Calculated properties

[DFT (PBEsol)] a 2-atom Sb cluster on Rh(111), lowest heaped or upright form: shortest Sb-Sb bond length in the cluster = 2.60 angstrom, closest contact with a surface Rh atom = 2.58 angstrom, cluster net charge from Bader analysis = 0.35 e, μ_spin(cluster), Hirshfeld = 0.9 μB, cluster adhesion energy referenced to the unrelaxed gas-phase cluster in its supported shape (positive means bound) = 2.77 eV
[DFT (PBEsol)] supported Sb_3 cluster on θ-TaN(0001) terminated by a complete NH layer at the next N positions, lowest-energy structure lying parallel to the surface (remark: an idealized termination): shortest Sb-Sb bond length in the cluster = 2.75 angstrom, closest contact with a surface H atom = 2.78 angstrom, cluster net charge from Bader analysis = -0.15 e, μ_spin(cluster), Hirshfeld = 0.9 μB, cluster adhesion energy referenced to the unrelaxed gas-phase cluster in its supported shape (positive means bound) = 0.66 eV
[r2SCAN+rVV10] Sb_6 cluster on the clean TaC(100) surface, most favorable stacked or standing-up configuration: shortest Sb-Sb bond length in the cluster = 2.80 angstrom, closest contact with a surface C atom = 2.72 angstrom, cluster net charge from Bader analysis = -0.97 e, μ_spin(cluster), Hirshfeld = 0.0 μB, cluster adhesion energy referenced to the unrelaxed gas-phase cluster in its supported shape (positive means bound) = 7.12 eV
[r2SCAN+rVV10] Sb_3 adsorbed on pristine CoSi₂(111) with an outermost Si-Co-Si trilayer, most favorable stacked or standing-up configuration: shortest Sb-Sb bond length in the cluster = 2.73 angstrom, closest contact with a surface Si atom = 2.56 angstrom, cluster net charge from Bader analysis = 0.19 e, μ_spin(cluster), Hirshfeld = 0.0 μB, cluster adhesion energy referenced to the unrelaxed gas-phase cluster in its supported shape (positive means bound) = 5.27 eV
[r2SCAN+rVV10] Sb_5 on single-layer MoSe₂, most favorable stacked or standing-up configuration: shortest Sb-Sb bond length in the cluster = 2.82 angstrom, closest contact with a surface Se atom = 3.43 angstrom, cluster net charge from Bader analysis = 0.16 e, μ_spin(cluster), Hirshfeld = 0.8 μB, cluster adhesion energy referenced to the unrelaxed gas-phase cluster in its supported shape (positive means bound) = 0.82 eV